- alpha-cristobalite SiO2 in P41212, tetragonal: r2SCAN (remark: doubtful: it includes the strain energy of another functional's geometry) total-energy difference E − E_P6222 -1.84 meV per atom
- SnO2 in P3121, trigonal: PBE+D3(BJ) (remark: doubtful: it includes the strain energy of another functional's geometry) total-energy difference E − E_P6222 -110.8 meV per atom